Simulation summary

At the r2SCAN level, rhombohedral Y₂RuZn₁₆ (space group R3m, rhombohedral) shows a shear modulus of 51.3 GPa, a Young's modulus of 131 GPa, a Poisson ratio of 0.28, a density of 7.50 g/cm³, a hydrostatic bulk modulus of 98.6 GPa and a universal anisotropy index of 0.08.